Simulation summary

Sr2Zn4TlIn (space group R-3m), on the lattice of Sr2Hg4TlIn | PBE+D3 | electronic DOS in a window of about ±0.2 eV centered on the Fermi energy 0.517 states/eV per atom
Ge₂CO₂ (space group I4̄m2) | LDA | c13 53.01 GPa | c33 62.15 GPa | c44 47.24 GPa